DFT results

monoclinic CNNb$_{2}$ (C2/m); GGA-PBEsol (remark: doubtful); mean density of states in a window of roughly ±0.4 eV centred on E$_{F}$ 0.422 states/eV per atom
orthorhombic Si$_{11}$Sn (C222), with the lattice vectors of GeSi$_{11}$; r²SCAN; mean density of states in a window of roughly ±0.4 eV centred on E$_{F}$ 0.330 states/eV per atom
monoclinic Ni$_{7}$PdSi$_{8}$ (Cm); RPBE; mean density of states in a window of roughly ±0.4 eV centred on E$_{F}$ 0.279 states/eV per atom
hexagonal TiZn$_{2}$ (P6$_{3}$/mmc); r²SCAN; mean density of states in a window of roughly ±0.4 eV centred on E$_{F}$ 0.441 states/eV per atom; spin polarisation near the Fermi level -4.95 %; maximum spin magnetic moment on a single atom 1.119 Bohr magnetons
monoclinic C$_{5}$Ge$_{6}$Si (Cm), external pressure of 4 GPa; DFT-LDA; mean density of states in a window of roughly ±0.4 eV centred on E$_{F}$ 0.196 states/eV per atom
hexagonal C$_{3}$NbTa$_{2}$ (P$\bar{6}$m2), uniaxial strain ∥ [0001]: -2%; r²SCAN; mean density of states in a window of roughly ±0.4 eV centred on E$_{F}$ 0.404 states/eV per atom
monoclinic As$_{3}$BiCu$_{4}$S$_{4}$ (Pm), biaxial ε$_{∥}$ = -1.6%, (001) plane; RPBE+D3 (remark: doubtful: the average over energy may be far from the value at the Fermi level itself, and can even change the other way); mean density of states in a window of roughly ±0.4 eV centred on E$_{F}$ 0.125 states/eV per atom
monoclinic ordered Si$_{2.5}$Ge$_{0.5}$P$_{4}$ (Pm); PW91; mean density of states in a window of roughly ±0.4 eV centred on E$_{F}$ 0.119 states/eV per atom